{"compound": "HgFeF6", "space_group": "P-1", "method": "r²SCAN+U", "electron mass (at 8° from [11−1]) [m_e]": 1.7, "electron mass (at 16° from [1−1−1]) [m_e]": 2.6, "electron mass (at 9° from [1−11]) [m_e]": 27}
{"compound": "Sc3MnK4Te8", "space_group": "R-3m, rhombohedral", "method": "r²SCAN+rVV10", "mean Bader basin volume (K) [Å³]": 22.1, "mean Bader basin volume (Mn) [Å³]": 14.0, "mean Bader basin volume (Sc) [Å³]": 11.9, "mean Bader basin volume (Te) [Å³]": 45.9}